Computed values

Q: What does PBEsol give for the band of the O-H stretch of weakly hydrogen-bonded OH bonded to Si (one mode per cell) at the reacting site after the step Hf-O-H* + SiMe3(NMe2) → Hf-O-SiMe3* + HNMe2 (earlier: HfCl4 binds at O-H and loses Cl as HCl, then H2O replaces the grafted group's Cl with OH, releasing HCl (three times)) on α-cristobalite SiO2(101) with a single-silanol density of 4.9 nm⁻² (A_cell = 1.6 nm²) (remark: another conformer than in r2SCAN+rVV10; the product may have lower forms)?
A: The average length of the bonds undergoing the stretching vibration is 0.986 Å.